When VRu4Ga3 (I4/mmm, tetragonal) is calculated with r²SCAN, the line resistivity at 8 nm linewidth and 300 K (square cross-section, r2SCAN with any spin-orbit coupling correction) is 30.0 μΩ·cm, the electron Drude lifetime τD at T = 300 K from r2SCAN, with spin–orbit correction if any is 11.9 fs, the phonon-limited resistivity at 77 K from the Ziman formula (r2SCAN, including any spin-orbit correction) is 2.69 μΩ·cm, the plasma energy ħω_p calculated with r2SCAN, including any SOC shift is 4.55 eV, the r2SCAN phonon-limited temperature coefficient of resistivity α at 300 K with any correction for spin-orbit coupling is 0.369 % per K and the electrical resistivity anisotropy ratio (max/min) is 1.45.

When Sc3ZrO (C2/m) (spin-orbit: if heavy) is calculated with r²SCAN, the line resistivity at 8 nm linewidth and 300 K (square cross-section, r2SCAN with any spin-orbit coupling correction) is 116.6 μΩ·cm.

When ZrNbRh6 (P63/mmc) is calculated with r²SCAN, the line resistivity at 8 nm linewidth and 300 K (square cross-section, r2SCAN with any spin-orbit coupling correction) is 25.3 μΩ·cm, the electron Drude lifetime τD at T = 300 K from r2SCAN, with spin–orbit correction if any is 13.5 fs, the ρph(77 K) from Ziman's resistivity formula is 2.02 μΩ·cm, the plasma energy ħω_p calculated with r2SCAN, including any SOC shift is 4.91 eV, the r2SCAN phonon-limited temperature coefficient of resistivity α at 300 K with any correction for spin-orbit coupling is 0.368 % per K and the resistivity anisotropy ρ_max/ρ_min (r2SCAN, with any spin-orbit correction) is 1.06.

When Y5Ge3 (P63/mcm, hexagonal) is calculated with r²SCAN, the line resistivity at 8 nm linewidth and 300 K (square cross-section, r2SCAN with any spin-orbit coupling correction) is 146.4 μΩ·cm, the electron Drude lifetime τD at T = 300 K from r2SCAN, with spin–orbit correction if any is 14.6 fs, the ρph(77 K) from Ziman's resistivity formula is 21.91 μΩ·cm, the plasma energy ħω_p calculated with r2SCAN, including any SOC shift is 1.65 eV, the r2SCAN phonon-limited temperature coefficient of resistivity α at 300 K with any correction for spin-orbit coupling is 0.354 % per K and the resistivity anisotropy ρ_max/ρ_min (r2SCAN, with any spin-orbit correction) is 1.05.

We ran r²SCAN on SrMgAg2 (Pna21, orthorhombic) (spin-orbit: if heavy) and found that its line resistivity at 8 nm linewidth and 300 K (square cross-section, r2SCAN with any spin-orbit coupling correction) is 35.9 μΩ·cm.

We ran r²SCAN on Zr2Be2Zn (Cmmm, orthorhombic) and found that its line resistivity at 8 nm linewidth and 300 K (square cross-section, r2SCAN with any spin-orbit coupling correction) is 36.1 μΩ·cm, its electron Drude lifetime τD at T = 300 K from r2SCAN, with spin–orbit correction if any is 10.3 fs, its phonon-limited resistivity at 77 K from the Ziman formula (r2SCAN, including any spin-orbit correction) is 4.63 μΩ·cm, its plasma energy ħω_p calculated with r2SCAN, including any SOC shift is 3.84 eV, its r2SCAN phonon-limited temperature coefficient of resistivity α at 300 K with any correction for spin-orbit coupling is 0.392 % per K and its electrical resistivity anisotropy ratio (max/min) is 1.55.

We ran r²SCAN on ScCu2Al (Fm-3m, cubic) and found that its line resistivity at 8 nm linewidth and 300 K (square cross-section, r2SCAN with any spin-orbit coupling correction) is 22.3 μΩ·cm, its electron Drude lifetime τD at T = 300 K from r2SCAN, with spin–orbit correction if any is 13.6 fs, its ρph(77 K) from Ziman's resistivity formula is 2.18 μΩ·cm, its plasma energy ħω_p calculated with r2SCAN, including any SOC shift is 5.16 eV, its r2SCAN phonon-limited temperature coefficient of resistivity α at 300 K with any correction for spin-orbit coupling is 0.366 % per K and its resistivity anisotropy ρ_max/ρ_min (r2SCAN, with any spin-orbit correction) is 1.00.

When Zr4NiGe (I422, tetragonal) is calculated with r²SCAN, the line resistivity at 8 nm linewidth and 300 K (square cross-section, r2SCAN with any spin-orbit coupling correction) is 82.9 μΩ·cm, the electron Drude lifetime τD at T = 300 K from r2SCAN, with spin–orbit correction if any is 5.9 fs, the phonon-limited resistivity at 77 K from the Ziman formula (r2SCAN, including any spin-orbit correction) is 16.78 μΩ·cm, the plasma energy ħω_p calculated with r2SCAN, including any SOC shift is 3.00 eV, the relative temperature coefficient of the electron-phonon resistivity, d(ln ρ)/dT, at 300 K is 0.352 % per K and the resistivity anisotropy ρ_max/ρ_min (r2SCAN, with any spin-orbit correction) is 1.48.

When Sr2Ag3 (Cmcm) is calculated with r²SCAN, the line resistivity at 8 nm linewidth and 300 K (square cross-section, r2SCAN with any spin-orbit coupling correction) is 27.6 μΩ·cm, the electron Drude lifetime τD at T = 300 K from r2SCAN, with spin–orbit correction if any is 16.8 fs, the phonon-limited resistivity at 77 K from the Ziman formula (r2SCAN, including any spin-orbit correction) is 3.70 μΩ·cm, the plasma energy ħω_p calculated with r2SCAN, including any SOC shift is 4.21 eV, the r2SCAN phonon-limited temperature coefficient of resistivity α at 300 K with any correction for spin-orbit coupling is 0.340 % per K and the resistivity anisotropy ρ_max/ρ_min (r2SCAN, with any spin-orbit correction) is 1.84.

We ran r²SCAN on Zr6AlO (R-3, rhombohedral) and found that its line resistivity at 8 nm linewidth and 300 K (square cross-section, r2SCAN with any spin-orbit coupling correction) is 87.3 μΩ·cm, its electron Drude lifetime τD at T = 300 K from r2SCAN, with spin–orbit correction if any is 7.1 fs, its phonon-limited resistivity at 77 K from the Ziman formula (r2SCAN, including any spin-orbit correction) is 16.91 μΩ·cm, its plasma energy ħω_p calculated with r2SCAN, including any SOC shift is 2.55 eV, its r2SCAN phonon-limited temperature coefficient of resistivity α at 300 K with any correction for spin-orbit coupling is 0.362 % per K and its resistivity anisotropy ρ_max/ρ_min (r2SCAN, with any spin-orbit correction) is 1.79.

When Zr3C2N (P-3m1) is calculated with r²SCAN, the line resistivity at 8 nm linewidth and 300 K (square cross-section, r2SCAN with any spin-orbit coupling correction) is 28.0 μΩ·cm, the electron Drude lifetime τD at T = 300 K from r2SCAN, with spin–orbit correction if any is 15.1 fs, the ρph(77 K) from Ziman's resistivity formula is 0.70 μΩ·cm, the plasma energy ħω_p calculated with r2SCAN, including any SOC shift is 5.16 eV, the r2SCAN phonon-limited temperature coefficient of resistivity α at 300 K with any correction for spin-orbit coupling is 0.496 % per K and the resistivity anisotropy ρ_max/ρ_min (r2SCAN, with any spin-orbit correction) is 1.72.

We ran r²SCAN on BaRh2B2 (I4/mmm, tetragonal) and found that its line resistivity at 8 nm linewidth and 300 K (square cross-section, r2SCAN with any spin-orbit coupling correction) is 38.1 μΩ·cm, its electron Drude lifetime τD at T = 300 K from r2SCAN, with spin–orbit correction if any is 20.0 fs, its phonon-limited resistivity at 77 K from the Ziman formula (r2SCAN, including any spin-orbit correction) is 2.82 μΩ·cm, its plasma energy ħω_p calculated with r2SCAN, including any SOC shift is 3.13 eV, its r2SCAN phonon-limited temperature coefficient of resistivity α at 300 K with any correction for spin-orbit coupling is 0.428 % per K and its resistivity anisotropy ρ_max/ρ_min (r2SCAN, with any spin-orbit correction) is 2.38.